Q: What does r2SCAN meta-GGA give for Ga-doped zinc-blende Zn0.67Mg0.33O (8.33% of cation sites) with 4.17% compensating cation vacancies (stress-free, one quasi-random Zn26Mg16Ga4O48 cell) (remark: not checked against measurements)?
A: The unit-cell edge length a is 4.551 Å.

Task: estimate the optB86b-vdW on r2SCAN geometries result for magnesium diffusing by the vacancy mechanism in C2 Si1 Ti3 in P63/mmc, No. 194 (on Si's site, paired with a vacancy of Si) (remark: the same calculation in r2SCAN missed its lab check; diffusion in real samples may be far faster).
Answer: activation energy for diffusion including the vacancy formation energy relative to bulk silicon 3.43 eV